When a Ga atom (bonded to 4 O; to 5 O without the defect; 3.95 Å from the defect) at an O vacancy (charge 0; the missing O was bonded to 3 Ga and 1 Zn; nearest metals Ga at 1.4 Å, Ga at 1.8 Å, Zn at 2.6 Å, Ga at 2.8 Å and Ga at 3.5 Å) in a-Ga-Zn-O (cation ratio Ga:Zn = 5:1) is calculated with HSE06 on r2SCAN geometries (remark: such values missed their lab check; a learned potential made the glass; includes a lasting rearrangement of the glass), the ⁷¹Ga quadrupolar coupling constant C_Q is 11.2 MHz.
We ran HSE06 on r2SCAN geometries on a Ga atom (neighbours O at 1.85, 1.87 and 1.89 Å; H at 1.56 Å; nearest metal Ga at 3.05 Å; 1.56 Å from the defect) at an O vacancy holding one H (charge -1; as H on metal; the missing O was bonded to 1 In and 2 Ga; nearest metals Ga at 1.7 Å, In at 1.8 Å, Ga at 2.2 Å, Ga at 3.2 Å and Ga at 3.3 Å) in amorphous In-Ga oxide (In:Ga = 1:5) (remark: such values missed their lab check; a learned potential made the glass; metals trap two of the electrons, and in HSE06 such forms are almost never as stable as charge +1) and found that its ⁷¹Ga quadrupolar coupling constant C_Q is -22.8 MHz and its asymmetry ηQ of the quadrupole coupling tensor is 0.29.
We ran LAK on r2SCAN geometries on a Ga atom (bonded to 5 O at 1.87 to 2.10 Å) in a-In-Ga-O (cation ratio In:Ga = 1:2) (defect-free, melt-quenched sample 7) (remark: such values missed their lab check; a learned potential made the glass) and found that its ⁷¹Ga quadrupolar coupling constant C_Q is -21.3 MHz.
When a Ga atom (bonded to 4 O; 3.87 Å from the defect) at interstitial H (charge +1; as a hydroxyl; nearest metals Ga at 2.4 Å, Zn at 2.5 Å, Zn at 2.6 Å, Ga at 2.8 Å and Ga at 3.1 Å) in amorphous Ga-Zn oxide (Ga:Zn = 2:1) is calculated with HSE06 on r2SCAN geometries (remark: such values missed their lab check; a learned potential made the glass), the ⁷¹Ga quadrupolar coupling constant C_Q is 23.9 MHz.
We ran DFT (r2SCAN) on a Ga atom (bonded to 4 O; 3.70 Å from the defect) at an O vacancy (charge +2; the missing O was bonded to 1 Ga and 3 Zn; nearest metals Ga at 2.2 Å, Zn at 2.7 Å, Zn at 2.8 Å, Zn at 2.8 Å and Zn at 3.1 Å) in a-Ga-Zn-O (cation ratio Ga:Zn = 1:1) (remark: such values missed their lab check; a learned potential made the glass; includes a lasting rearrangement of the glass) and found that its ⁷¹Ga quadrupolar coupling constant C_Q is -14.6 MHz and its asymmetry ηQ of the quadrupole coupling tensor is 0.31.